Computed values

Si(110) surface with all other sites capped by H, band of the antisymmetric stretch of H bonded to two Si (one mode per cell) at the reacting site after the step SiH2Cl* → SiH* + HCl(g) (at two bonded surface atoms (Ge-SiH2Cl and Ge-H)), supercell cross-section 1.3 nm²; PBEsol (remark: the product may have lower forms); wave number (harmonic): 1587 cm⁻¹